Simulation summary

PBEsol predicts that CaNiF6 (space group R-3) (+4.5% uniaxial strain along [1-100]) has an ε_s of 6.1.

r²SCAN+D3(BJ) gives RhNaCs2I4Br2 (space group C2/m) (with the lattice vectors of Rb2NaRhI4Br2) an ε_s of 7.1.

PBEsol gives Ca4LiB3N6 (space group Im-3m) (with the lattice vectors of LiSr4B3N6) (remark: doubtful: two programs disagree under PBEsol) an ε_s of 90.0.

r²SCAN gives Na4Ag2BrCl5 (space group Cmmm) an ε_s of 7.6.